Formula  System  Theory  Remark  Result
isolated Cl⁰–Xe⁰ atom pair  energies in the center-of-mass system, collision at zero impact parameter, lowest state found  scalar-relativistic CCSD(T)  not checked against measurements  distance of closest approach (at 1 eV) 2.358 Å; distance of closest approach (at 3 eV) 2.099 Å; distance of closest approach (at 10 eV) 1.781 Å; distance of closest approach (at 30 eV) 1.475 Å; distance of closest approach (at 100 eV) 1.157 Å; distance of closest approach (at 300 eV) 0.859 Å
isolated N⁰–Ba⁰ atom pair  energies in the center-of-mass system, collision at zero impact parameter, lowest state found  scalar-relativistic r2SCAN  not checked against measurements  distance of closest approach (at 1000 eV) 0.4598 Å; distance of closest approach (at 3000 eV) 0.2962 Å
an isolated pair of neutral Se and In atoms  lowest electronic state found, head-on collision, by centre-of-mass energy  scalar-relativistic PBE0  not checked against measurements  distance of closest approach (at 1 eV) 1.860 Å; distance of closest approach (at 3 eV) 1.783 Å; distance of closest approach (at 10 eV) 1.621 Å; distance of closest approach (at 30 eV) 1.404 Å; distance of closest approach (at 100 eV) 1.134 Å; distance of closest approach (at 300 eV) 0.903 Å
isolated Cl⁰–La⁰ atom pair  energies in the center-of-mass system, collision at zero impact parameter, lowest state found  scalar-relativistic CCSD(T)  not checked against measurements  distance of closest approach (at 1000 eV) 0.591 Å; distance of closest approach (at 3000 eV) 0.4024 Å
an isolated pair of neutral Cl and Tl atoms  lowest electronic state found, head-on collision, by centre-of-mass energy  scalar-relativistic LDA  not checked against measurements; lacks spin-orbit coupling, which matters here  distance of closest approach (at 1 eV) 1.786 Å; distance of closest approach (at 3 eV) 1.724 Å; distance of closest approach (at 10 eV) 1.582 Å; distance of closest approach (at 30 eV) 1.375 Å; distance of closest approach (at 100 eV) 1.099 Å
isolated V⁰–Bi⁰ atom pair  energies in the center-of-mass system, collision at zero impact parameter, lowest state found  scalar-relativistic PBE0  not checked against measurements; lacks spin-orbit coupling, which matters here  distance of closest approach (at 1 eV) 2.039 Å; distance of closest approach (at 3 eV) 1.926 Å; distance of closest approach (at 10 eV) 1.716 Å; distance of closest approach (at 30 eV) 1.468 Å; distance of closest approach (at 100 eV) 1.173 Å; distance of closest approach (at 300 eV) 0.901 Å
isolated F⁰–Zr⁰ atom pair  energies in the center-of-mass system, collision at zero impact parameter, lowest state found  scalar-relativistic MP2  not checked against measurements  distance of closest approach (at 1 eV) 1.372 Å; distance of closest approach (at 3 eV) 1.334 Å; distance of closest approach (at 10 eV) 1.235 Å; distance of closest approach (at 30 eV) 1.075 Å; distance of closest approach (at 100 eV) 0.855 Å; distance of closest approach (at 300 eV) 0.660 Å
isolated P⁰–Ge⁰ atom pair  energies in the center-of-mass system, collision at zero impact parameter, lowest state found  scalar-relativistic MP2  not checked against measurements  distance of closest approach (at 1000 eV) 0.4917 Å; distance of closest approach (at 3000 eV) 0.3253 Å
isolated Fe⁰–Lu⁰ atom pair  energies in the center-of-mass system, collision at zero impact parameter, lowest state found  scalar-relativistic PBE0  not checked against measurements  distance of closest approach (at 1000 eV) 0.629 Å; distance of closest approach (at 3000 eV) 0.4561 Å
isolated S⁰–Pd⁰ atom pair  energies in the center-of-mass system, collision at zero impact parameter, lowest state found  scalar-relativistic MP2  not checked against measurements  distance of closest approach (at 1000 eV) 0.551 Å; distance of closest approach (at 3000 eV) 0.3772 Å
isolated Cl⁰–Bi⁰ atom pair  energies in the center-of-mass system, collision at zero impact parameter, lowest state found  scalar-relativistic CCSD(T)  not checked against measurements  distance of closest approach (at 300 eV) 0.877 Å; distance of closest approach (at 1000 eV) 0.629 Å; distance of closest approach (at 3000 eV) 0.4378 Å
isolated Rh⁰–Hg⁰ atom pair  energies in the center-of-mass system, collision at zero impact parameter, lowest state found  scalar-relativistic LDA  not checked against measurements  distance of closest approach (at 1000 eV) 0.744 Å; distance of closest approach (at 3000 eV) 0.547 Å
isolated Tc⁰–Pd⁰ atom pair  energies in the center-of-mass system, collision at zero impact parameter, lowest state found  scalar-relativistic ωB97M-V  not checked against measurements  distance of closest approach (at 1000 eV) 0.691 Å; distance of closest approach (at 3000 eV) 0.491 Å
an isolated pair of neutral S and Sc atoms  lowest electronic state found, head-on collision, by centre-of-mass energy  scalar-relativistic CCSD(T)  not checked against measurements  distance of closest approach (at 1 eV) 1.639 Å; distance of closest approach (at 3 eV) 1.579 Å; distance of closest approach (at 30 eV) 1.212 Å; distance of closest approach (at 100 eV) 0.941 Å; distance of closest approach (at 300 eV) 0.701 Å; distance of closest approach (at 1000 eV) 0.4531 Å
isolated Rb⁰–Re⁰ atom pair  energies in the center-of-mass system, collision at zero impact parameter, lowest state found  scalar-relativistic MP2  not checked against measurements  distance of closest approach (at 300 eV) 0.940 Å; distance of closest approach (at 1000 eV) 0.694 Å
isolated Hg⁰–Pb⁰ atom pair  energies in the center-of-mass system, collision at zero impact parameter, lowest state found  scalar-relativistic PBE0  not checked against measurements; lacks spin-orbit coupling, which matters here  distance of closest approach (at 1 eV) 2.291 Å; distance of closest approach (at 3 eV) 2.116 Å; distance of closest approach (at 10 eV) 1.869 Å; distance of closest approach (at 30 eV) 1.618 Å; distance of closest approach (at 100 eV) 1.336 Å
an isolated pair of neutral K and Ag atoms  lowest electronic state found, head-on collision, by centre-of-mass energy  scalar-relativistic PBE0  not checked against measurements  distance of closest approach (at 1000 eV) 0.585 Å; distance of closest approach (at 3000 eV) 0.3978 Å
an isolated pair of neutral Mn and Sb atoms  lowest electronic state found, head-on collision, by centre-of-mass energy  scalar-relativistic PBE0  not checked against measurements  distance of closest approach (at 1000 eV) 0.614 Å; distance of closest approach (at 3000 eV) 0.4375 Å
isolated Lu⁰–Ir⁰ atom pair  energies in the center-of-mass system, collision at zero impact parameter, lowest state found  scalar-relativistic r2SCAN  not checked against measurements; lacks spin-orbit coupling, which matters here  distance of closest approach (at 1 eV) 1.713 Å; distance of closest approach (at 3 eV) 1.669 Å; distance of closest approach (at 10 eV) 1.564 Å; distance of closest approach (at 30 eV) 1.407 Å; distance of closest approach (at 100 eV) 1.189 Å
isolated Zr⁰–Ba⁰ atom pair  energies in the center-of-mass system, collision at zero impact parameter, lowest state found  scalar-relativistic PBE0  not checked against measurements  distance of closest approach (at 1000 eV) 0.708 Å; distance of closest approach (at 3000 eV) 0.507 Å
isolated Se⁰–Ag⁰ atom pair  energies in the center-of-mass system, collision at zero impact parameter, lowest state found  scalar-relativistic r2SCAN  not checked against measurements  distance of closest approach (at 1000 eV) 0.647 Å; distance of closest approach (at 3000 eV) 0.4634 Å
isolated Be⁰–Cr⁰ atom pair  energies in the center-of-mass system, collision at zero impact parameter, lowest state found  scalar-relativistic MP2  not checked against measurements  distance of closest approach (at 1000 eV) 0.2865 Å; distance of closest approach (at 3000 eV) 0.1685 Å
isolated Cl⁰–Co⁰ atom pair  energies in the center-of-mass system, collision at zero impact parameter, lowest state found  scalar-relativistic ωB97M-V  not checked against measurements  distance of closest approach (at 1000 eV) 0.4786 Å; distance of closest approach (at 3000 eV) 0.3215 Å
isolated He⁰–Mo⁰ atom pair  energies in the center-of-mass system, collision at zero impact parameter, lowest state found  scalar-relativistic CCSD(T)  not checked against measurements  distance of closest approach (at 1 eV) 1.829 Å; distance of closest approach (at 3 eV) 1.489 Å; distance of closest approach (at 10 eV) 1.162 Å; distance of closest approach (at 30 eV) 0.901 Å; distance of closest approach (at 100 eV) 0.637 Å; distance of closest approach (at 300 eV) 0.4432 Å
isolated Cl⁰–Hf⁰ atom pair  energies in the center-of-mass system, collision at zero impact parameter, lowest state found  scalar-relativistic CCSD(T)  not checked against measurements; lacks spin-orbit coupling, which matters here  distance of closest approach (at 1 eV) 1.729 Å; distance of closest approach (at 3 eV) 1.673 Å; distance of closest approach (at 10 eV) 1.537 Å; distance of closest approach (at 30 eV) 1.334 Å; distance of closest approach (at 100 eV) 1.060 Å
isolated Ti⁰–Cr⁰ atom pair  energies in the center-of-mass system, collision at zero impact parameter, lowest state found  scalar-relativistic r2SCAN  not checked against measurements  distance of closest approach (at 300 eV) 0.690 Å; distance of closest approach (at 1000 eV) 0.4999 Å; distance of closest approach (at 3000 eV) 0.3343 Å
isolated Fe⁰–Ta⁰ atom pair  energies in the center-of-mass system, collision at zero impact parameter, lowest state found  scalar-relativistic r2SCAN  not checked against measurements; lacks spin-orbit coupling, which matters here  distance of closest approach (at 1 eV) 1.555 Å; distance of closest approach (at 3 eV) 1.501 Å; distance of closest approach (at 10 eV) 1.388 Å; distance of closest approach (at 30 eV) 1.236 Å; distance of closest approach (at 100 eV) 1.032 Å
an isolated pair of neutral Cs and Lu atoms  lowest electronic state found, head-on collision, by centre-of-mass energy  scalar-relativistic MP2  not checked against measurements  distance of closest approach (at 1 eV) 2.766 Å; distance of closest approach (at 10 eV) 1.944 Å; distance of closest approach (at 30 eV) 1.617 Å; distance of closest approach (at 100 eV) 1.281 Å; distance of closest approach (at 300 eV) 1.002 Å; distance of closest approach (at 1000 eV) 0.745 Å
isolated Si⁰–Sb⁰ atom pair  energies in the center-of-mass system, collision at zero impact parameter, lowest state found  scalar-relativistic MP2  not checked against measurements; the basis may hold a barely bound electron too tightly  distance of closest approach (at 3000 eV) 0.3735 Å
an isolated pair of neutral Ne and Co atoms  lowest electronic state found, head-on collision, by centre-of-mass energy  scalar-relativistic Hartree-Fock  not checked against measurements  distance of closest approach (at 1000 eV) 0.4061 Å; distance of closest approach (at 3000 eV) 0.2614 Å
isolated He⁰–Cu⁰ atom pair  energies in the center-of-mass system, collision at zero impact parameter, lowest state found  scalar-relativistic ωB97M-V  not checked against measurements  distance of closest approach (at 1 eV) 1.490 Å; distance of closest approach (at 3 eV) 1.217 Å; distance of closest approach (at 10 eV) 0.975 Å; distance of closest approach (at 30 eV) 0.764 Å; distance of closest approach (at 100 eV) 0.536 Å; distance of closest approach (at 300 eV) 0.364 Å
isolated W⁰–Re⁰ atom pair  energies in the center-of-mass system, collision at zero impact parameter, lowest state found  scalar-relativistic ωB97M-V  not checked against measurements  distance of closest approach (at 300 eV) 0.980 Å; distance of closest approach (at 1000 eV) 0.758 Å; distance of closest approach (at 3000 eV) 0.578 Å